DFT results

orthorhombic CSiTa₂ (Pmc2₁) by r²SCAN => electron-phonon coupling constant λ 0.610, electrons' mean free path at 300 K 3.991 nm
tetragonal GeSn₄ (I4/m) by HSE06 => volume 25.0 Å³ per atom
rhombohedral AlGa₃O₈Zn₂ (R3̄m) by LDA => volume 9.9 Å³ per atom
orthorhombic Al₃AsP₂ (Imm2) by HSE06 => theoretical smallest direct gap 2.276 eV
orthorhombic La₂Pd₃RhTi₄ (Amm2) by PBEsol (remark: doubtful: it relaxed to a cell whose proportions differ from the given one's by over 8%) => theoretical band gap 0.00 eV
orthorhombic AuMo (Pmmn) by HSE06 (remark: doubtful: it includes the strain energy of another functional's geometry) => energy of formation 0.27 eV per atom
tetragonal PtWZr₆ (I4/mmm), at a pressure of 1.5 GPa by EAM (force field) (remark: doubtful: it relaxed to a cell whose proportions differ from the given one's by over 8%; without LO-TO splitting) => top optical phonon 208 cm⁻¹
orthorhombic As₄Mo₂TaW (Pmm2) by AM05 (remark: doubtful: it includes the strain energy of another functional's geometry) => energy of formation -0.26 eV per atom